First-principles data

Calculations on C₂₀H₁₀Cl₂N₂O₂ (space group No. 2) with r²SCAN + SOC yield a hole-band spin splitting of 0.00 meV, a coefficient α of the SOC-induced valence-band spin splitting of 0.00 eV Å, an energy separation of the spin-split conduction bands of 0.00 meV and a conduction-band spin-splitting constant α of 0.00 eV Å.
Calculations on CmAlH6 (space group R-3m) with r2SCAN meta-GGA yield an average Bader volume of Cm of 18.1 Å3, an average volume of aluminum atoms by Bader partitioning of 4.4 Å3 and an average volume of hydrogen atoms by Bader partitioning of 8.0 Å3.
Calculations on K₃O₉PaTa₂ (space group No. 164) with r2SCAN meta-GGA yield a ΔE_hull of 11 meV per atom, a cohesive energy of the solid of 6.42 eV/atom, a calculated density of 6.80 g/cm³ and a formation energy E_f calculated with spin–orbit coupling (SOC) of -3.068 eV/atom.
With r2SCAN meta-GGA, we obtain for CoPdZn₂ (space group No. 123) an occupation n_3d per Co atom of 7.9, a mean energy of the filled cobalt 3d states measured from the Fermi level of -2.43 eV, an occupation n_4d per Pd atom of 9.5, a mean energy of the filled palladium 4d states measured from the Fermi level of -3.37 eV, an occupation n_3d per Zn atom of 10 and a mean energy of the filled zinc 3d states measured from the Fermi level of -7.53 eV.
Calculations on CaIr2AlSi (space group P4/nmm) with r2SCAN meta-GGA yield a shear modulus of elasticity of 63.3 GPa, a Young's modulus E of 167 GPa, a Poisson's coefficient ν of 0.32, a calculated density of 9.26 g/cm³, a bulk modulus of elasticity of 155 GPa and a universal anisotropy of 0.19.
With HSE06 hybrid DFT, we obtain for NaAlI4 (space group Pnma) a calculated smallest direct band-gap energy E_g,dir of 4.51 eV, a calculated band gap in the presence of spin-orbit coupling of 4.28 eV and a calculated SOC-corrected minimum direct gap of 4.29 eV.
Calculations on AgF₆Rb₂Rh (space group No. 225) with r²SCAN + SOC yield a valence-band split-off energy of 0.24 eV, a hole-band spin splitting of 0.00 meV, a coefficient α of the SOC-induced valence-band spin splitting of 0.00 eV Å, an energy separation of the spin-split conduction bands of 0.00 meV and a conduction-band spin-splitting constant α of 0.00 eV Å.
Calculations on TeY₅Zn₂ (space group No. 140) with r2SCAN meta-GGA yield a Drude plasma energy ħΩ_p of 1.87 eV, a v_F,rms of 2.39 ×10⁵ m/s, a ρ_0 × λ of 37.0 ×10⁻¹⁶ Ω m², a plasma frequency along the direction where it is lowest of 1.55 eV, a max. plasma freq. of 2.39 eV and a best-axis ρλ of 23.8 ×10⁻¹⁶ Ω m².
Calculations on AlCaPt₂Sc (space group No. 119) with r2SCAN meta-GGA yield a reflectance at a wavelength of 450 nm of 41 %, a reflectance at a wavelength of 550 nm of 40 %, a reflectance at a wavelength of 633 nm of 45 % and a reflectance at a wavelength of 650 nm of 46 %.
With r2SCAN meta-GGA, we obtain for ScCo2Sb (space group Fm-3m) an occupation n_3d per Sc atom of 2.2, a mean energy of the filled scandium 3d states measured from the Fermi level of -2.51 eV, an occupation n_3d per Co atom of 8.0, a mean energy of the filled cobalt 3d states measured from the Fermi level of -2.00 eV, an occupation n_5s per Sb atom of 1.5 and a mean energy of the filled antimony 5s states measured from the Fermi level of -11.07 eV.
With r2SCAN meta-GGA, we obtain for AgIrO₆Pb₂ (space group No. 146) an Ir spin moment magnitude (with SOC) of 0.32 μ_B.
With r2SCAN meta-GGA, we obtain for B₄CrMg (space group No. 191) (remark: metallic, and in good metals electrons carry most of the heat) a ratio of bulk modulus to shear modulus of 1.09, a longitudinal wave velocity of 10.1 km/s, a transverse elastic wave velocity v_t of 6.49 km/s, an average sound velocity of 7.13 km/s, a Debye temp. of 1031 K and a minimum lattice contribution to the thermal conductivity of 3.0 W/(m K).